{"formula": "the aqueous cleavage of the Ga-N bond of Ga(OH)F(H2O)-NHGa(OH)2(H2O) (a cluster model of GaN) by HCl", "case": "3 further explicit waters, etchant at 1 mol/L, its parts already together, a path on which the metal first binds the new group", "xc": "ωB97M-V/SMD//B3LYP-D4", "remark": "this method missed its lab check; the change with temperature is unreliable; the metal has fewer neighbors than in many solids, so may react far more easily than its film; the metal may hold too few waters; ωB97M-V's barriers on metals are below measured ones; forms with a further bridge, which can be much lower, were left out", "free energy of activation ΔG_act (80 °C, max. rise from reactants or any prior minimum) [kJ/mol]": 55.3, "per-bond log10 TST rate (rate in s⁻¹) for 1 M preassociated etchant at T = 80 °C": 4.7}
{"formula": "a-Al2O3 with OH coverage of 7.2 nm⁻²", "case": "surface O atom (bonded to H and 2 Al; donating an H bond to O; 2.5 Å below the adsorbate-free surface's top heavy atom) beside intact adsorbed W(CO)6, coverage 0.90 per nm²", "xc": "r2SCAN ΔSCF on r2SCAN+rVV10 geometries", "remark": "its lab check passed, but had no case like this; one small patch, and a learned potential made the glass; the surface is metastable, as it has a lower form; a bond of the surface opens", "O 1s core-level binding energy (CLBE, from the surface's pre-adsorption vacuum level, aligned to one measured peak) [eV]": 537.72, "O 1s chemical shift referenced to the substrate's own O 1s line [eV]": 1.69, "O 1s BE shift from the substrate line (initial-state part only) [eV]": 1.25, "O 1s final-state shift vs. the substrate line [eV]": 0.44}
{"formula": "Se-doped Si3Ge (P-4m2, 2.08% of Si sites substituted, 7.5×10²⁰ cm⁻³)", "case": "ordered alloy, periodic array of neutral dopants, site beside 2 Si and 2 Ge, at the undoped r2SCAN lattice, site symmetry mm2, no spin-orbit coupling", "xc": "TASK on r2SCAN geometries", "remark": "not checked against measurements; another form is close in energy, and other methods may prefer it; its carriers are neither clearly free nor bound", "Γ→Z conduction valley energy at fraction 0.33 relative to the conduction band edge (undoped host) [eV]": 0.254}
{"formula": "silicon carbide", "sg": "F-43m, #216", "case": "Ni_Si at the C-core Lomer edge dislocation, Burgers vector 1/2⟨110⟩, line along ⟨110⟩, glide plane (001), core structure: 5/7 ring, one defect per 12.3 Å of line", "xc": "r2SCAN", "remark": "this method missed its lab check in Si; the crystal between the cell's cores is strongly sheared", "defect–dislocation binding energy for q = -1, positive for attraction [eV]": 1.03, "defect–dislocation binding energy for q = +1, positive for attraction [eV]": 1.63, "defect–dislocation binding energy for q = 0, positive for attraction [eV]": 1.21}
{"formula": "T-phase (P42/nmc) Hf0.5Zr0.5O2 (112) film with 8 layers of metal ions and vacuum on both sides", "case": "indexed on a 3.6 × 3.6 × 5.2 Å cell, Hf and Zr in alternate planes, with 5 H2O taken up on each face per 37 Å² cell", "xc": "PBEsol on r2SCAN+rVV10 geometries", "remark": "not checked against measurements; it may have no barrier to the lower form; some molecules are loosely bound and turn easily; sensitive to the arrangement of H; only metastable", "abs. face-to-face vacuum-level offset [eV]": 0.45}
{"formula": "adlayer of RhCp on Rh(211)", "case": "1.07 nm² cell", "xc": "rev-vdW-DF2", "remark": "a lone adsorbate has a lower form", "φ (coverage 0.9 nm⁻²) [eV]": 4.34, "Δq_Bader per adsorbate (mean, negative for electron gain) at 0.9 nm⁻² [e]": 0.22}
{"formula": "transition state in the aqueous cleavage of the Ge-Ge bond of GeH2(OH)-GeH3 (a cluster model of germanium) by HF with H3O⁺", "case": "3 further explicit waters, etchant at 1 mol/L, its parts already together, direct path with no adduct; at this point: Ge-F forms, Ge-Ge breaks and 3 H transfers", "xc": "ωB97M-V/SMD//B3LYP-D4", "WBI(Ge–Ge_leaving)": 0.18, "intrinsic atomic orbital partial charge on the central germanium atom [e]": 1.18, "leaving Ge atom charge (IAO) [e]": -0.26, "Wiberg index of the developing Ge···F bond": 0.54}
{"formula": "reaction CH4* → CH3* + H* on Co/Si-terminated CoSi(100) precovered with 6.8 CH3 per nm²", "case": "1.17 nm² cell", "xc": "r2SCAN+rVV10//rev-vdW-DF2", "remark": "the same calculation in rev-vdW-DF2 missed its lab check on clean surfaces' barriers; the layer rearranges into a higher form than its reference, and a lower one may exist; the slab's lower magnetic state isn't used", "reverse activation energy relative to the separately adsorbed products [eV]": 0.18}
{"formula": "amorphous HfO2 on amorphous SiO2", "case": "added F atom (bonded to 2 Hf at 2.13 to 2.17 Å with an angle of 101°; 1.2 Å into the amorphous HfO2 from the interface) at an O vacancy with added F (charge +1; 1.2 Å into the amorphous HfO2 from the interface) in a stack", "xc": "r2SCAN ΔSCF on HSE06 geometries", "remark": "atoms' shifts narrowly missed their lab check; one small model of the interface; includes a wider rearrangement of the stack", "XPS binding energy of F 1s from the valence-band edge of amorphous HfO2, with single-line calibration to experiment [eV]": 683.87}
{"formula": "S in-diffusion at Ni/Si-terminated NiSi(111)", "case": "axes b < a < c, 1.3 S atoms/nm², from its most stable site up to 2.15 Å deep to that 2.15 to 4.3 Å deep", "xc": "BEEF-vdW on rescaled rev-vdW-DF2 geometries", "remark": "not checked against measurements; a whole plane shifted sideways, so it may depend on the slab's size; metastable, as a structure with a displaced host atom lies over 1 eV lower; the saddle leads to a state with a displaced host atom; not the effective barrier, as the route passes a lower minimum that would trap the atom", "energy of the saddle point relative to the starting site, without zero-point energy [eV]": 0.00}
{"formula": "beta-gallium oxide", "case": "Li(Ga)–Fe(Ga) pair, charge 0, spin 5/2, on the Ga site with 4 O at a mean 1.84 Å and the Ga site with 6 O at a mean 2.00 Å, about C1 symmetry, nucleus: O with 2 Ga at 1.83 to 1.98 Å and 1 Fe at 1.94 Å, 1.94 Å from the atom with the most spin", "xc": "DD-PBE0 on HSE06 geometries", "isotropic ¹⁷O HFCC [MHz]": -12.9, "uniaxial hyperfine constant b of the oxygen-17 nucleus (A∥ = a + 2b) [MHz]": -1.90, "electric quadrupole interaction constant eQV_zz/h of O-17 [MHz]": 5.15, "Voronoi spin population of the atom [electrons]": 0.115}
{"formula": "copper dialuminide", "sg": "I4/mcm, #140", "case": "unsupported 4.8-nm-thick nanosheet with (110) faces, made, 45 atomic layers, both faces Al-terminated and cut 1.35 Å above the next Al layer, 300 K, current along [1-1-1]", "xc": "r2SCAN", "remark": "not checked against measurements", "ballistic-limit G/W (chemical potential shift Δμ = -0.2 eV) [G₀/nm]": 44.9, "ballistic-limit G/W (chemical potential shift Δμ = -0.1 eV) [G₀/nm]": 45.7, "ballistic-limit G/W (chemical potential shift Δμ = +0.1 eV) [G₀/nm]": 46.8, "ballistic-limit G/W (chemical potential shift Δμ = +0.2 eV) [G₀/nm]": 46.4}
{"formula": "aluminum nitride", "case": "Zn(Al)–O(N) pair, charge +1, spin 1/2, about Cs symmetry, nucleus: N with 3 Al at 1.86 to 1.90 Å and 1 Zn at 1.92 Å, 3.26 Å from the atom with the most spin, mean of 2 alike", "xc": "HSE06", "¹⁴N isotropic hyperfine coupling constant [MHz]": 3.17, "¹⁴N anisotropic hyperfine constant b (A∥ = a + 2b) [MHz]": 5.31, "¹⁴N quadrupole coupling constant e²qQ/h [MHz]": 1.48, "quadrupole asymmetry parameter": 0.25, "Voronoi spin population of the atom [electrons]": 0.100, "s-orbital spin population in the atom's PAW sphere [electrons]": 0.003}
{"formula": "LiNbO3-type lithium tantalate", "case": "Cd(Ta) center", "xc": "r2SCAN", "remark": "this charge state isn't settled", "shortest Cd–O bond length, q = -2 [angstrom]": 2.14, "off-center displacement of Cd (charge state -2) [angstrom]": 0.03, "shortest Cd–O bond length, q = -3 [angstrom]": 2.15, "off-center displacement of Cd (charge state -3) [angstrom]": 0.08}
{"formula": "CH3OH* dissociation to CH3O* + H* on O/Ru(0001) with 5.9 O atoms/nm²", "case": "1.02 nm² cell", "xc": "harmonic transition-state theory on rev-vdW-DF2", "remark": "this method missed its lab check on clean surfaces' barriers; any barrier to entering the layer is left out", "log₁₀ of the reaction probability per gas-surface collision at 300 °C, without blocking by the layer": -2.3}
{"formula": "H-terminated Si0.5Ge0.5(100)-(2×1) with one H per dimer atom", "case": "etch step (*Ge)(*Si)(*SiH)GeH + H2O(g) → (*Ge)(*SiH)GeH(OH) + *SiH (H2O breaking the Ge-Si back bond), at the Ge that starts bonded to H at 1.54, Si at 2.40, Si at 2.46 and Ge at 2.44 Å, whose 2.40 Å bond breaks, 1.22 nm² cell", "xc": "rev-vdW-DF2//r2SCAN+rVV10", "remark": "not checked against measurements; one random arrangement of the alloy", "pre-reaction adsorption energy (negative = favorable) [eV]": -0.22, "energy of the product state with respect to the non-interacting reactants [eV]": 0.59}